First-principles data

Q: What does r2SCAN give for the (001) surface of LaRhP (I41md) (ending in half a plane of La over Rh)?
A: The WF is 2.36 eV.